Calculations on Zr3Co2NiSi3 [P3m1] with MACE-MPA-0 (machine-learned potential) yield a lowest optical phonon at the zone centre (negative if imaginary) of 73.57 cm⁻¹. Calculations on orthorhombic CoPt$_2$Cu$_3$ [Pmmm, No. 47] with DFT-PBEsol yield a lowest optical phonon at the zone centre (negative if imaginary) of 67.87 cm⁻¹. With PET-OMAD-S (machine-learned potential), we obtain for orthorhombic NbHf$_2$TaSi$_4$ [Pmmm, No. 47] a lowest optical phonon at the zone centre (negative if imaginary) of -36.58 cm⁻¹. With DFT-PBEsol, we obtain for Au6Cu2Zn [Fmmm] a lowest optical phonon at the zone centre (negative if imaginary) of 58.26 cm⁻¹. Calculations on Cs2PbCl4 [C2/m] with DFT-r2SCAN yield a lowest optical phonon at the zone centre (negative if imaginary) of 37.24 cm⁻¹. Calculations on C7H12Cl6N6O6 [C2] (at 3 GPa) with HSE06+D3(BJ) yield a lowest optical phonon at the zone centre (negative if imaginary) of 54.45 cm⁻¹. With PET-OMAD-S (machine-learned potential), we obtain for tetragonal CuAsSe$_4$ [I-4, No. 82] a lowest optical phonon at the zone centre (negative if imaginary) of -37.02 cm⁻¹. With DFT-PBEsol, we obtain for monoclinic CsNaLiSb [P2$_1$/m, No. 11] a lowest optical phonon at the zone centre (negative if imaginary) of 41.34 cm⁻¹.